DFT results

Calculations on Ge migration by the interstitial mechanism in 4H-SiC (P63mc) (path: the lowest for long-range travel within one plane, charge 0) with DFT-PBEsol (remark: a rival form or path lies close; not checked against measurements) yield a migration volume ΔV_m = ∂E_m/∂P of -3.8 Å³, a dE_m/dε for in-plane biaxial strain, (001) plane (ε > 0 in tension) of 124 meV/%, a min. dE_m/dε over orientations (uniaxial stress ∥ [100], tensile ε > 0) of -55 meV/% and a maximum strain derivative of the migration barrier over orientations, uniaxial stress along [100] (tensile strain positive) of 181 meV/%.
Calculations on Sn migration by the interstitial mechanism in monoclinic ZrO2 (P21/c) (path: the lowest for long-range travel along one line, charge 0) with DFT-r2SCAN (remark: a rival form or path lies close; not checked against measurements) yield a migration volume ΔV_m = ∂E_m/∂P of 10.0 Å³, a dE_m/dε for in-plane biaxial strain, (001) plane (ε > 0 in tension) of -116 meV/% and a change in migration barrier per unit tensile strain, uniaxial stress along [100] of -67 meV/%.
Calculations on Ti-vacancy-assisted migration of Ti-site Zn in titanium mononitride (TiN) (path: the lowest for long-range travel) with DFT-r2SCAN (remark: a rival form or path lies close; not checked against measurements) yield a migration volume ΔV_m = ∂E_m/∂P of 6.7 Å³, a minimum ∂E_m/∂ε_biax over orientations, (001) plane, tensile strain positive of -227 meV/%, a highest slope of migration energy vs. tensile biaxial strain in the (001) plane among hop orientations of -179 meV/%, a min. dE_m/dε over orientations (uniaxial stress ∥ [100], tensile ε > 0) of -93 meV/% and a maximum strain derivative of the migration barrier over orientations, uniaxial stress along [100] (tensile strain positive) of -54 meV/%.
Calculations on Ge migration by the interstitial mechanism in beta-Ga2O3 (C2/m) (path: the lowest for long-range travel along one line, charge +2) with DFT-HSE06 (remark: a rival form or path lies close; not checked against measurements) yield a migration volume ΔV_m = ∂E_m/∂P of -2.5 Å³, a dE_m/dε for in-plane biaxial strain, (001) plane (ε > 0 in tension) of 104 meV/% and a change in migration barrier per unit tensile strain, uniaxial stress along [100] of 3 meV/%.
With DFT-r2SCAN, we obtain for interstitial Mg (Mg_i) diffusion in cubic yttria (path: the lowest for long-range travel, charge +2) (remark: a rival form or path lies close; not checked against measurements) a migration volume ΔV_m = ∂E_m/∂P of -0.3 Å³, a minimum ∂E_m/∂ε_biax over orientations, (001) plane, tensile strain positive of -27 meV/%, a highest slope of migration energy vs. tensile biaxial strain in the (001) plane among hop orientations of 28 meV/%, a min. dE_m/dε over orientations (uniaxial stress ∥ [110], tensile ε > 0) of -54 meV/% and a maximum strain derivative of the migration barrier over orientations, uniaxial stress along [110] (tensile strain positive) of 66 meV/%.
Calculations on Ga migration by the interstitial mechanism in alpha-quartz SiO2 (P3221) (path: the lowest for long-range travel along one line, charge +3) with DFT-PBEsol (remark: a rival form or path lies close; not checked against measurements) yield a migration volume ΔV_m = ∂E_m/∂P of -4.4 Å³, a dE_m/dε for in-plane biaxial strain, (001) plane (ε > 0 in tension) of -9 meV/%, a min. dE_m/dε over orientations (uniaxial stress ∥ [100], tensile ε > 0) of -21 meV/% and a maximum strain derivative of the migration barrier over orientations, uniaxial stress along [100] (tensile strain positive) of 27 meV/%.
With RPBE, we obtain for Ta-vacancy-assisted migration of Ta-site Ni in tantalum metal (Ta) (#229) (path: the lowest for long-range travel) (remark: the same calculation in PBEsol missed its lab check) a migration volume ΔV_m = ∂E_m/∂P of 2.6 Å³, a minimum ∂E_m/∂ε_biax over orientations, (110) plane, tensile strain positive of -49 meV/%, a highest slope of migration energy vs. tensile biaxial strain in the (110) plane among hop orientations of -11 meV/% and a change in migration barrier per unit tensile strain, uniaxial stress along [100] of -7 meV/%.
Calculations on Ir-vacancy-assisted migration of Ir-site Mo in iridium (Ir) (path: the lowest for long-range travel) with RPBE (remark: a rival form or path lies close; the same calculation in PBEsol missed its lab check) yield a migration volume ΔV_m = ∂E_m/∂P of 3.2 Å³, a minimum ∂E_m/∂ε_biax over orientations, (111) plane, tensile strain positive of -100 meV/%, a highest slope of migration energy vs. tensile biaxial strain in the (111) plane among hop orientations of -100 meV/%, a min. dE_m/dε over orientations (uniaxial stress ∥ [100], tensile ε > 0) of -148 meV/% and a maximum strain derivative of the migration barrier over orientations, uniaxial stress along [100] (tensile strain positive) of 29 meV/%.
With DFT-PBEsol, we obtain for interstitial B (B_i) diffusion in silicon (Si) (path: the lowest for long-range travel, charge -1) (remark: the same calculation in r2SCAN missed its lab check) a migration volume ΔV_m = ∂E_m/∂P of 7.2 Å³, a minimum ∂E_m/∂ε_biax over orientations, (001) plane, tensile strain positive of -219 meV/%, a highest slope of migration energy vs. tensile biaxial strain in the (001) plane among hop orientations of 79 meV/%, a min. dE_m/dε over orientations (uniaxial stress ∥ [110], tensile ε > 0) of -105 meV/% and a maximum strain derivative of the migration barrier over orientations, uniaxial stress along [110] (tensile strain positive) of 60 meV/%.
Calculations on interstitial N (N_i) diffusion in ruthenium metal (Ru) (path: the lowest for long-range travel along one line) with DFT-r2SCAN (remark: a rival form or path lies close; the same calculation in PBEsol missed its lab check) yield a migration volume ΔV_m = ∂E_m/∂P of 2.1 Å³, a dE_m/dε for in-plane biaxial strain, (001) plane (ε > 0 in tension) of -227 meV/% and a change in migration barrier per unit tensile strain, uniaxial stress along [100] of -84 meV/%.
Calculations on interstitial As (As_i) diffusion in theta-aluminum oxide (#12) (path: the lowest for long-range travel along one line, charge -1) with DFT-r2SCAN (remark: a rival form or path lies close; not checked against measurements) yield a migration volume ΔV_m = ∂E_m/∂P of -4.4 Å³, a dE_m/dε for in-plane biaxial strain, (001) plane (ε > 0 in tension) of 190 meV/% and a change in migration barrier per unit tensile strain, uniaxial stress along [100] of 45 meV/%.
With DFT-r2SCAN, we obtain for N migration by the vacancy mechanism in monoclinic HfO2 (P21/c) (path: the lowest for long-range travel along one line, on O's site, paired with a vacancy of O, charge -1) (remark: a rival form or path lies close; not checked against measurements) a migration volume ΔV_m = ∂E_m/∂P of -1.6 Å³, a dE_m/dε for in-plane biaxial strain, (001) plane (ε > 0 in tension) of 2 meV/% and a change in migration barrier per unit tensile strain, uniaxial stress along [100] of 6 meV/%.
Calculations on interstitial Co (Co_i) diffusion in diamond (carbon) (path: the lowest for long-range travel, charge +1) with DFT-PBEsol (remark: a rival form or path lies close; the same calculation in r2SCAN missed its lab check) yield a migration volume ΔV_m = ∂E_m/∂P of 1.1 Å³, a minimum ∂E_m/∂ε_biax over orientations, (001) plane, tensile strain positive of -97 meV/%, a highest slope of migration energy vs. tensile biaxial strain in the (001) plane among hop orientations of 31 meV/%, a min. dE_m/dε over orientations (uniaxial stress ∥ [110], tensile ε > 0) of -131 meV/% and a maximum strain derivative of the migration barrier over orientations, uniaxial stress along [110] (tensile strain positive) of 162 meV/%.
Calculations on interstitial C (C_i) diffusion in rhombohedral LAO (#167) (path: the lowest for long-range travel within one plane, charge +4) with DFT-PBEsol (remark: rough, as the host's stress is far from linear; a rival form or path lies close; depends on the cell's size; not checked against measurements) yield a migration volume ΔV_m = ∂E_m/∂P of 3.7 Å³, a dE_m/dε for in-plane biaxial strain, (001) plane (ε > 0 in tension) of 163 meV/%, a min. dE_m/dε over orientations (uniaxial stress ∥ [100], tensile ε > 0) of -82 meV/% and a maximum strain derivative of the migration barrier over orientations, uniaxial stress along [100] (tensile strain positive) of 179 meV/%.
With DFT-r2SCAN, we obtain for interstitial Mg (Mg_i) diffusion in gallium(III) arsenide (GaAs) (path: the lowest for long-range travel, charge +2) (remark: a rival form or path lies close; this method missed its lab check) a migration volume ΔV_m = ∂E_m/∂P of 3.6 Å³, a dE_m/dε for in-plane biaxial strain, (001) plane (ε > 0 in tension) of -19 meV/%, a min. dE_m/dε over orientations (uniaxial stress ∥ [110], tensile ε > 0) of -25 meV/% and a maximum strain derivative of the migration barrier over orientations, uniaxial stress along [110] (tensile strain positive) of 7 meV/%.
With DFT-PBEsol, we obtain for In migration by the vacancy mechanism in Mo (Im-3m) (path: the lowest for long-range travel, on Mo's site, paired with a vacancy of Mo) (remark: this method missed its lab check) a migration volume ΔV_m = ∂E_m/∂P of 0.1 Å³, a minimum ∂E_m/∂ε_biax over orientations, (110) plane, tensile strain positive of -58 meV/%, a highest slope of migration energy vs. tensile biaxial strain in the (110) plane among hop orientations of 69 meV/%, a min. dE_m/dε over orientations (uniaxial stress ∥ [100], tensile ε > 0) of -6 meV/% and a maximum strain derivative of the migration barrier over orientations, uniaxial stress along [100] (tensile strain positive) of 9 meV/%.
Calculations on O-vacancy-assisted migration of O-site C in bixbyite indium(III) oxide (#206) (path: the lowest for long-range travel, charge 0) with DFT-PBEsol (remark: depends on the cell's size; a rival form or path lies close; not checked against measurements) yield a migration volume ΔV_m = ∂E_m/∂P of 1.6 Å³, a minimum ∂E_m/∂ε_biax over orientations, (001) plane, tensile strain positive of -172 meV/%, a highest slope of migration energy vs. tensile biaxial strain in the (001) plane among hop orientations of 95 meV/%, a min. dE_m/dε over orientations (uniaxial stress ∥ [110], tensile ε > 0) of -80 meV/% and a maximum strain derivative of the migration barrier over orientations, uniaxial stress along [110] (tensile strain positive) of 59 meV/%.
Calculations on interstitial Co (Co_i) diffusion in anatase titania (#141) (path: the lowest for long-range travel, charge +3) with DFT-PBEsol (remark: a rival form or path lies close; not checked against measurements) yield a migration volume ΔV_m = ∂E_m/∂P of 1.5 Å³.
Calculations on interstitial B (B_i) diffusion in tungsten (W) (path: the lowest for long-range travel) with RPBE (remark: the same calculation in PBEsol missed its lab check) yield a migration volume ΔV_m = ∂E_m/∂P of 1.0 Å³, a minimum ∂E_m/∂ε_biax over orientations, (110) plane, tensile strain positive of -82 meV/%, a highest slope of migration energy vs. tensile biaxial strain in the (110) plane among hop orientations of 96 meV/%, a min. dE_m/dε over orientations (uniaxial stress ∥ [100], tensile ε > 0) of -92 meV/% and a maximum strain derivative of the migration barrier over orientations, uniaxial stress along [100] (tensile strain positive) of 157 meV/%.
With DFT-HSE06, we obtain for interstitial Si (Si_i) diffusion in gallium(III) phosphide (GaP) (path: the lowest for long-range travel, charge 0) (remark: a rival form or path lies close; not checked against measurements) a migration volume ΔV_m = ∂E_m/∂P of -4.6 Å³, a minimum ∂E_m/∂ε_biax over orientations, (001) plane, tensile strain positive of 8 meV/%, a highest slope of migration energy vs. tensile biaxial strain in the (001) plane among hop orientations of 71 meV/%, a min. dE_m/dε over orientations (uniaxial stress ∥ [110], tensile ε > 0) of -9 meV/% and a maximum strain derivative of the migration barrier over orientations, uniaxial stress along [110] (tensile strain positive) of 51 meV/%.
Calculations on interstitial K (K_i) diffusion in aluminum nitride (AlN) (path: the lowest for long-range travel within one plane, charge +1) with DFT-PBEsol (remark: depends on the cell's size; a rival form or path lies close; not checked against measurements) yield a migration volume ΔV_m = ∂E_m/∂P of 4.4 Å³, a dE_m/dε for in-plane biaxial strain, (001) plane (ε > 0 in tension) of -274 meV/%, a min. dE_m/dε over orientations (uniaxial stress ∥ [100], tensile ε > 0) of -101 meV/% and a maximum strain derivative of the migration barrier over orientations, uniaxial stress along [100] (tensile strain positive) of -86 meV/%.
With RPBE, we obtain for Nb-vacancy-assisted migration of Nb-site Mo in niobium metal (Nb) (path: the lowest for long-range travel) (remark: a rival form or path lies close; an unconfirmed saddle; the same calculation in PBEsol missed its lab check) a migration volume ΔV_m = ∂E_m/∂P of 0.5 Å³, a minimum ∂E_m/∂ε_biax over orientations, (110) plane, tensile strain positive of -51 meV/%, a highest slope of migration energy vs. tensile biaxial strain in the (110) plane among hop orientations of 46 meV/% and a change in migration barrier per unit tensile strain, uniaxial stress along [100] of -1 meV/%.
Calculations on interstitial H (H_i) diffusion in zinc(II) oxide (ZnO) (path: the lowest for long-range travel, charge +1) with DFT-r2SCAN (remark: a rival form or path lies close; not checked against measurements) yield a migration volume ΔV_m = ∂E_m/∂P of -5.1 Å³, a dE_m/dε for in-plane biaxial strain, (001) plane (ε > 0 in tension) of -8 meV/%, a min. dE_m/dε over orientations (uniaxial stress ∥ [100], tensile ε > 0) of -7 meV/% and a maximum strain derivative of the migration barrier over orientations, uniaxial stress along [100] (tensile strain positive) of 0 meV/%.
Calculations on interstitial Cl (Cl_i) diffusion in argutite (germania) (path: the lowest for long-range travel along one line, charge +1) with DFT-r2SCAN (remark: a rival form or path lies close; not checked against measurements) yield a migration volume ΔV_m = ∂E_m/∂P of -2.6 Å³, a dE_m/dε for in-plane biaxial strain, (001) plane (ε > 0 in tension) of 129 meV/%, a min. dE_m/dε over orientations (uniaxial stress ∥ [100], tensile ε > 0) of -8 meV/% and a maximum strain derivative of the migration barrier over orientations, uniaxial stress along [100] (tensile strain positive) of 76 meV/%.
With DFT-PBEsol, we obtain for Co-vacancy-assisted migration of Co-site Cu in fluorite-type cobalt disilicide (path: the lowest for long-range travel) (remark: a rival form or path lies close; not checked against measurements) a migration volume ΔV_m = ∂E_m/∂P of 4.1 Å³, a minimum ∂E_m/∂ε_biax over orientations, (001) plane, tensile strain positive of -67 meV/%, a highest slope of migration energy vs. tensile biaxial strain in the (001) plane among hop orientations of -9 meV/%, a min. dE_m/dε over orientations (uniaxial stress ∥ [100], tensile ε > 0) of -30 meV/% and a maximum strain derivative of the migration barrier over orientations, uniaxial stress along [100] (tensile strain positive) of 6 meV/%.
Calculations on interstitial O (O_i) diffusion in gallium(III) nitride (GaN) (path: the lowest for long-range travel within one plane, charge 0) with DFT-PBEsol (remark: a rival form or path lies close; not checked against measurements) yield a migration volume ΔV_m = ∂E_m/∂P of -0.2 Å³, a dE_m/dε for in-plane biaxial strain, (001) plane (ε > 0 in tension) of -128 meV/%, a min. dE_m/dε over orientations (uniaxial stress ∥ [100], tensile ε > 0) of -58 meV/% and a maximum strain derivative of the migration barrier over orientations, uniaxial stress along [100] (tensile strain positive) of -13 meV/%.
Calculations on interstitial C (C_i) diffusion in hexagonal lanthana (#164) (path: the lowest for long-range travel within one plane, charge -2) with DFT-HSE06 (remark: a rival form or path lies close; not checked against measurements) yield a migration volume ΔV_m = ∂E_m/∂P of 5.1 Å³, a dE_m/dε for in-plane biaxial strain, (001) plane (ε > 0 in tension) of 132 meV/%, a min. dE_m/dε over orientations (uniaxial stress ∥ [100], tensile ε > 0) of -51 meV/% and a maximum strain derivative of the migration barrier over orientations, uniaxial stress along [100] (tensile strain positive) of 59 meV/%.
With DFT-PBEsol, we obtain for Ti-vacancy-assisted migration of Ti-site Sn in C54 titanium disilicide (path: the lowest for long-range travel along one line) (remark: a rival form or path lies close; not checked against measurements) a migration volume ΔV_m = ∂E_m/∂P of 8.7 Å³, a dE_m/dε for in-plane biaxial strain, (001) plane (ε > 0 in tension) of -158 meV/% and a change in migration barrier per unit tensile strain, uniaxial stress along [100] of -67 meV/%.
With DFT-HSE06, we obtain for interstitial Cu (Cu_i) diffusion in HZO (HfZrO4) (#7) (an ordered alloy, path: the lowest for long-range travel along one line, charge +2) (remark: a rival form or path lies close; not checked against measurements) a migration volume ΔV_m = ∂E_m/∂P of 2.2 Å³.
With DFT-HSE06, we obtain for Na migration by the interstitial mechanism in diamond-cubic Ge (Fd-3m) (path: the lowest for long-range travel, charge +1) (remark: the same calculation in r2SCAN missed its lab check) a migration volume ΔV_m = ∂E_m/∂P of 4.5 Å³, a dE_m/dε for in-plane biaxial strain, (001) plane (ε > 0 in tension) of -27 meV/%, a min. dE_m/dε over orientations (uniaxial stress ∥ [110], tensile ε > 0) of -43 meV/% and a maximum strain derivative of the migration barrier over orientations, uniaxial stress along [110] (tensile strain positive) of 17 meV/%.
With DFT-r2SCAN, we obtain for interstitial Li (Li_i) diffusion in cubic scandia (#206) (path: the lowest for long-range travel, charge +1) (remark: a rival form or path lies close; not checked against measurements) a migration volume ΔV_m = ∂E_m/∂P of 0.1 Å³, a minimum ∂E_m/∂ε_biax over orientations, (001) plane, tensile strain positive of -8 meV/%, a highest slope of migration energy vs. tensile biaxial strain in the (001) plane among hop orientations of 5 meV/%, a min. dE_m/dε over orientations (uniaxial stress ∥ [110], tensile ε > 0) of -36 meV/% and a maximum strain derivative of the migration barrier over orientations, uniaxial stress along [110] (tensile strain positive) of 40 meV/%.
Calculations on Cu-vacancy-assisted migration of Cu-site Ti in copper (Cu) (path: the lowest for long-range travel) with RPBE (remark: a rival form or path lies close; the same calculation in PBEsol missed its lab check) yield a migration volume ΔV_m = ∂E_m/∂P of 2.2 Å³, a minimum ∂E_m/∂ε_biax over orientations, (111) plane, tensile strain positive of -28 meV/%, a highest slope of migration energy vs. tensile biaxial strain in the (111) plane among hop orientations of -16 meV/%, a min. dE_m/dε over orientations (uniaxial stress ∥ [100], tensile ε > 0) of -58 meV/% and a maximum strain derivative of the migration barrier over orientations, uniaxial stress along [100] (tensile strain positive) of 34 meV/%.